DFT results

formula & space group & case & method & remark & result \\
\hline
Si(100)-2×1:H, with a single H on every dimer atom & - & reaction H2 → H* + H* (opening one of the surface's Si-Si bonds), in-plane cell area 1.18 nm² & r²SCAN+rVV10 & not checked against measurements & reaction energy (from the separated reactants to the adsorbed products) -0.21 eV \\
monoclinic HfO2 & P21/c & Cd on Hf's site, net spin 0 μB at charge 0 and 1 μB at charge -1 & HSE06 & a lower electronic state was found; one charge is never the lowest (negative U); from an extrapolated curve; such values missed their lab check & relaxation energy (charge -1, from the geometry of charge 0) 4.28 eV \\
Al interstitial in carbon-doped oxide (SiCOH) with CH3:Si = 2:3 & - & total cell charge 0, mean over cells of the lowest-energy site & HSE06 on r²SCAN geometries & not checked against measurements; the glass is a bond-switching model & solution energy (against a free Al atom) -1.11 eV \\
epitaxial Ta strained to the in-plane lattice of Al(100) & - & 3-layer film & r²SCAN+rVV10 & - & work function 4.90 eV; shortest distance from the first layer to substrate Al 2.83 Å; magnitude of the top layer's Hirshfeld spin moment per atom 0.00 μB; top layer's d-band centre relative to the Fermi level 1.03 eV \\